Simulation summary

Q: What does ωB97X-D3(BJ) give for the oxidative addition reaction Mo(C6H6)(CO)2 + CH3OH → MoH(C6H6)(CH3O)(CO)2 in the gas phase (remark: the path may end in a higher isomer of the product)?
A: The net atomic charge of Mo in the product from Hirshfeld population analysis is 0.37 e.